First-principles data

Q: What does DD-PBE0 give for RbSbTe2 in R-3m?
A: The calculated smallest direct gap is 1.489 eV.